crystal  space group  method  formation energy per atom [eV atom⁻¹]
ZrTaC2  R-3m  PBE  -0.84